{"formula": "InGa7Se7S", "sg": "P3m1", "xc": "r2SCAN+D3(BJ)", "hole mass (harmonic mean over directions) [m_e]": 0.336}
{"formula": "Mg2CdZn2Se5", "sg": "I-4m2", "case": "+1.2% uniaxial strain along [100]", "xc": "PET-MAD-S 1.6 (machine-learned potential)", "energy relative to the unstrained cell [meV/atom]": 0.644, "uniaxial stress, positive in tension [GPa]": 0.706}
{"formula": "Ta2CoZn", "sg": "P4/mmm", "xc": "DFT-PBEsol", "volume [Å³ per atom]": 14.6}
{"formula": "Fe2MnNi", "sg": "Fm-3m", "case": "on the lattice of Fe2MnPt", "xc": "MS-PBEl", "density of states within about 0.2 eV of the Fermi level [states/eV per atom]": 1.096, "mean Fermi velocity [10⁵ m/s]": 2.653, "spin polarisation near the Fermi level [%]": -63.84, "largest spin moment on one atom [μB]": 3.191}